Simulation summary

At the r2SCAN on HSE06 geometries level, a N atom occupying a C lattice site paired with a C antisite on the Si site in zinc-blende SiC (3C polytype, charge 0, spin 1/2, about C3v symmetry, nucleus: Si with 4 C at 1.87 to 1.91 Å, 2.66 Å from the atom with the most spin, mean of 3 alike) shows an atomic spin population (Voronoi partitioning) of 0.028 electrons.
According to DD-PBE0 on HSE06 geometries, interstitial Cu paired with a Ca atom occupying a Hf lattice site in monoclinic HfO2 (P21/c, #14) (charge 0, spin 1/2, about C1 symmetry, nucleus: Hf with 7 O at 2.05 to 2.22 Å and 1 Cu at 2.58 Å, 2.58 Å from the atom with the most spin) has an atomic spin population (Voronoi partitioning) of -0.005 electrons.
According to r2SCAN on HSE06 geometries, a substitutional Te atom paired with a substitutional Sn atom in diamond cubic Si (charge +1, spin 1/2, about C3v symmetry, nucleus: Sn with 3 Si at 2.51 to 2.52 Å and 1 Te at 2.83 Å, part of the defect, 4.35 Å from the atom with the most spin) (remark: probably depends on the cell's size) has an atomic spin population (Voronoi partitioning) of 0.036 electrons.